r2SCAN+D4 gives nevskite (BiSe) a density of 7.88 g/cc, an E_hull (compound itself excluded from the hull) of 5 meV atom⁻¹ and an electronic density of states at the Fermi level N(E_F) of 0.06 per eV per atom. When it is measured, the density is 8.4 g/cm³ (hexagonal). r2SCAN predicts that Ga2V3O8 (010) [Cmce] has a surface energy σ of 1.25 J m⁻². PBEsol gives the (21-30) surface of WCo [P63/mmc] (no spin) a surface energy σ of 3.61 J m⁻². r2SCAN gives LaNi3B [Imma] a density of 7.55 g/cc, an E_hull (compound itself excluded from the hull) of -37 meV atom⁻¹, a cohesive energy of 5.25 eV atom⁻¹ and an electronic density of states at the Fermi level N(E_F) of 0.52 per eV per atom.